compound & space group & case & method & remark & lattice thermal conductivity reduction at room temperature [%] & Δ(1/κ) at room temperature [m K/kW] \\
\hline
baddeleyite (ZrO₂) & - & silicon-for-zirconium substitution (SiZr), neutral charge state, relaxed off-site Si, defect density 1e20 cm^-3, orientation-averaged & PBEsol (partly with r²SCAN force constants) + T-matrix and Boltzmann transport & the same calculation in r2SCAN missed its lab check; the host's anharmonic force constants fit less well than usual & 22 & 26 \\
cubic diamond (C) & - & magnesium on a lattice site (MgC), defect conc. 1E20/cm³, zero charge, 2 unpaired e⁻ & r²SCAN + T-matrix and Boltzmann transport & this method missed its lab check; leaves out scattering by the defect's spin or reorientation; rough, as its spin state depends on the k-points; rough, as a distortion around the defect is nearly unstable; sensitive to a small gap between the defect's levels & 88 & 3.3 \\
zinc-blende AlP & - & zinc interstitial (Znᵢ), 1E20 defects/cc, defect charge +2, free-carrier scattering off & HSE06 (partly with r²SCAN force constants) + T-matrix and Boltzmann transport & the same calculation in r2SCAN missed its lab check on dopants that give free carriers; the defect's scattering is probably a little low & 59 & 13 \\
beta-SiC & - & copper-for-silicon substitution (CuSi), charge state -1, 2 unpaired electrons, free-carrier scattering neglected, defect concentration 1 × 10²⁰ cm⁻³ & HSE06 (partly with r²SCAN force constants) + T-matrix and Boltzmann transport & the same calculation in r2SCAN missed its lab check on dopants that give free carriers; the defect's scattering is probably a little low; leaves out scattering by the defect's spin or reorientation; may not be converged in the phonon mesh; rough, as its electronic state depends on the k-points & 73 & 5.0 \\
bixbyite In₂O₃ & - & phosphorus-for-oxygen substitution (PO), charge state +3, off-site P (interstitial–vacancy-like), free-carrier scattering neglected, defect concentration 1×10²⁰ cm⁻³ & PBEsol (partly with r²SCAN force constants) + T-matrix and Boltzmann transport & the same calculation in r2SCAN missed its lab check on dopants that give free carriers; the defect's scattering is probably a little low & 49 & 75 \\
MgO (magnesium oxide) & - & palladium-for-magnesium substitution (PdMg), defect conc. 1E20/cm³, zero charge, 2 unpaired e⁻ & PBEsol (partly with r²SCAN force constants) + T-matrix and Boltzmann transport & the same calculation in r2SCAN missed its lab check; leaves out scattering by the defect's spin or reorientation & 24 & 5.8 \\
ZnInGaO₄ (zinc indium gallium oxide) & R3m & cerium-for-zinc substitution (CeZn), ordered structure, charge state +2, phonon-carrier scattering neglected, defect concentration 1×10²⁰ cm⁻³, directionally averaged & PBEsol (partly with r²SCAN force constants) + T-matrix and Boltzmann transport & the same calculation in r2SCAN missed its lab check on dopants that give free carriers; the defect's scattering is probably a little low; the real, disordered material conducts heat much less well; probably a little high, from the phonon mesh & 40 & 30 \\
GaSb (gallium antimonide) & - & hydrogen-for-antimony substitution (HSb), neutral, off-site H, vacancy–interstitial-like, defect concentration 1×10²⁰ cm⁻³ & r²SCAN + T-matrix and Boltzmann transport & this method missed its lab check; rough, as an atom is too loosely held to be harmonic & 76 & 87 \\